Calculated properties

r2SCAN with half a core hole predicts that an O atom (neighbours Ga at 1.88 Å (which has 3 O), In at 2.07 Å (5 O), In at 2.10 Å (6 O); 2.94 Å from the defect) at an O vacancy (charge 0; the missing O was bonded to 2 In, 1 Ga and 1 Zn; nearest metals Ga at 1.4 Å, In at 2.0 Å, In at 2.2 Å, Zn at 2.6 Å and Ga at 3.2 Å) in amorphous oxide with a metal composition of In:Ga:Zn = 3:1:1 (remark: such values missed their lab check; a learned potential made the glass; it may ionize in a larger cell) has a defect-induced shift of the same atom's O K-edge onset of -0.82 eV and a ΔE_centroid (O K-edge XAS, relative to the same atom without the defect) of -0.02 eV.

LAK with a full core hole on r2SCAN geometries predicts that an O atom (neighbours In at 2.10 Å (which has 4 O), In at 2.11 Å (5 O), In at 2.17 Å (5 O); 1.89 Å from the defect) at an O vacancy (charge +2; the missing O was bonded to 2 In and 1 Zn; nearest metals In at 2.4 Å, Zn at 2.6 Å, In at 2.8 Å, In at 3.0 Å and In at 3.1 Å) in In-Zn-O in the amorphous phase (In:Zn at. ratio 2:1) (remark: such values missed their lab check; a learned potential made the glass) has a defect-induced shift of the same atom's O K-edge onset of -0.34 eV and a ΔE_centroid (O K-edge XAS, relative to the same atom without the defect) of 0.02 eV.

r2SCAN with a full core hole gives an O atom (neighbours In at 2.10 Å (which has 6 O), In at 2.13 Å (6 O), In at 2.18 Å (5 O), In at 2.39 Å (4 O); 3.07 Å from the defect) at an O vacancy (charge 0; the missing O was bonded to 4 In; nearest metals In at 1.9 Å, In at 2.2 Å, In at 2.3 Å, In at 2.7 Å and In at 3.9 Å) in amorphous In-Ga-Zn oxide (In:Ga:Zn = 4:1:1) (remark: such values missed their lab check; a learned potential made the glass) a defect-induced shift of the same atom's O K-edge onset of -0.89 eV and a ΔE_centroid (O K-edge XAS, relative to the same atom without the defect) of -0.06 eV.

LAK with a full core hole on r2SCAN geometries gives an O atom (neighbours Zn at 2.00 Å (which has 5 O), Zn at 2.02 Å (4 O), Zn at 2.16 Å (5 O), In at 2.18 Å (5 O); 2.75 Å from the defect) at an O vacancy (charge 0; the missing O was bonded to 3 In; nearest metals In at 1.8 Å, In at 1.9 Å, In at 2.2 Å, Zn at 3.4 Å and Zn at 3.5 Å) in In-Zn-O in the amorphous phase (In:Zn at. ratio 5:1) (remark: such values missed their lab check; a learned potential made the glass; it may ionize in a larger cell; includes a lasting rearrangement of the glass) a defect-induced shift of the same atom's O K-edge onset of -0.63 eV and a ΔE_centroid (O K-edge XAS, relative to the same atom without the defect) of 0.04 eV.